Computed values

When gaseous [SnBr2]2 is calculated with PBE0-D3(BJ), the shortest Sn-Br distance (centre to ligand) is 2.530 Å, the longest Sn-Br distance (centre to ligand) is 2.787 Å, the intrinsic atomic orbital charge on the central Sn is 0.61 e, the Bader charge on the central Sn is 1.11 e and the distance between the two central atoms is 3.743 Å. When gaseous SnBr4⁺ (doublet, cation of: tin tetrabromide) is calculated with ωB97X-D3(BJ), the shortest Sn-Br distance (center to ligand) is 2.371 Å, the longest Sn-Br distance (center to ligand) is 2.502 Å, the smallest Br-Sn-Br angle is 71 degrees and the largest Br-Sn-Br angle is 121 degrees.